an O vacancy near the interface of amorphous HfO2 on amorphous SiO2 (model 2), 1.2 Å into the amorphous SiO2 from interface 1, total charge 0, reaction: Si-Si + HF → Si-F + H-Si; RPBE (remark: one path at one site in one model; an end point may not be fully relaxed; may include a change elsewhere in the stack; the reactants have a lower arrangement; not checked against measurements); energy of the reaction-path starting point relative to the neutral site and HF at infinite separation 0.03 eV